Simulation summary

Formula	Space group	Case	Theory	Theoretical band gap [eV]
C22H12N2O2S	P-1	at p = 4 GPa	HSE06+D3(BJ)	1.12